## Mg15AlTe8Se8 [R3m]
HSEsol results
magnetic moment per atom: 0.00 Bohr magnetons per atom

## SrO₃ [Aea2, #41], (010)-oriented surface
r²SCAN results
surface formation energy: 0.58 J m-2